First-principles data

compound & space group & theory & density of electronic states at ε$_{F}$ [per eV per atom] \\
\hline
La$_{6}$InSb & P4/mmm & r²SCAN & 1.19 \\
Sc6Fe2Si & Immm & r²SCAN & 0.72 \\
Y$_{4}$InGaO & Cmcm & r²SCAN & 0.18 \\
La$_{2}$SbO & P4/nmm & r2SCAN+rVV10 & 0.53 \\
Sc$_{3}$WC$_{3}$ & Cmcm & r²SCAN & 0.56 \\
SrAg3Rh4O12 & Im-3 & r²SCAN & 0.34 \\
Ni$_{15}$SnSb$_{4}$ & P4/mmm & r²SCAN & 0.82 \\
Sn$_{6}$AsTe$_{3}$Se$_{2}$ & C2/m & r2SCAN+rVV10 & 0.32 \\
Ho2RhIn8 & P4/mmm & r²SCAN & 0.36 \\
Lu$_{3}$PtAl$_{3}$Si$_{2}$ & P$\bar{6}$2m & r²SCAN & 0.35 \\
Ba$_{2}$PdPt & P2$_{1}$/m & r²SCAN & 0.13 \\
La$_{5}$Ga$_{3}$ & I4/mcm & r²SCAN & 0.91 \\
LiPdIn$_{2}$ & Fm$\bar{3}$m & r²SCAN & 0.25 \\
La$_{3}$Ir$_{3}$Si$_{2}$ & Pnma & r²SCAN & 0.64 \\
Mn$_{2}$Ni$_{9}$Ga & P4/mmm & r²SCAN & 0.52 \\
Ca$_{6}$GaSn$_{2}$ & P$\bar{6}$2m & r²SCAN & 0.29 \\
Sn$_{3}$AsSe$_{2}$ & C2/c & r2SCAN+rVV10 & 0.37 \\
Ca3Au2Pb3 & P-62m & r²SCAN & 0.46 \\
AgCd$_{2}$GaSe$_{2}$S$_{2}$ & Pm & r2SCAN+rVV10 & 0.044 \\
SrFeO3 & C2/m & r2SCAN+U & 0.064 \\
RhPt$_{2}$Ga$_{2}$ & P$\bar{3}$m1 & r²SCAN & 0.19 \\
Zr$_{4}$GaN$_{2}$ & Cmcm & r²SCAN & 0.34 \\
Sc$_{3}$Mg$_{3}$PtSi$_{2}$ & P$\bar{6}$2m & r²SCAN & 0.26 \\
Ti$_{6}$CoZn$_{5}$ & Immm & r²SCAN & 0.42 \\
La$_{2}$AsSe & I4$_{1}$/amd & r2SCAN+rVV10 & 0.38 \\
Ba$_{4}$YCu$_{3}$O$_{9}$ & Pm$\bar{3}$n & r²SCAN & 0.093 \\
V$_{2}$AsN & P6$_{3}$/mmc & r²SCAN & 0.87 \\
ZrPt2Zn & Fm-3m & r²SCAN & 0.46 \\
Mn$_{2}$CrVTe$_{6}$ & R3 & r2SCAN+rVV10 & 0.31 \\
SrAu$_{4}$Sn$_{12}$ & Im$\bar{3}$ & r²SCAN & 0.35 \\
YTaSi & I4/mmm & r²SCAN & 0.57 \\
CuPt3O6 & Cmmm & r2SCAN+U & 0.16 \\